Calculated properties

Crystal & Space group & Case & Functional & max. power factor/τ (T = 300 K) [×10¹⁰ W/(m K² s)] & max. power factor/τ (T = 600 K) [×10¹⁰ W/(m K² s)] & max. power factor/τ (T = 900 K) [×10¹⁰ W/(m K² s)] \\
\hline
Ba4HfTi3O12 & I4mm & electrons & r2SCAN+SOC & 8.6 & 33 & 59 \\